B3P2As in #119, uniaxial ε_[100] = +1%, ε_⊥ = 0 by GW (G0W0@PBE) => computed smallest direct gap 1.758 eV
wurtzite indium monoarsenide in #186 by LDA => density 5.736 g/cm³, mean distance to the nearest neighbour 2.611 Å, lattice constant a 4.257 Å, lattice constant c 7.000 Å, mean distance from the As site to its 4 nearest neighbours 2.613 Å [observed: a = 4.274 Å (wurtzite); InAs (F-43m): density = 5.68 g/cm³ (300 K)]
rutile GeO2 in P42/mnm, +2% uniaxial strain along [001] by rigid-ion Morse (force field) => lowest optical phonon at the zone centre (negative if imaginary) 203.1 cm⁻¹
MoO3 (molybdic anhydride) in #33, +0.75% shear deformation between [001] and [010] by RPBE => mean electron mass 0.44 electron masses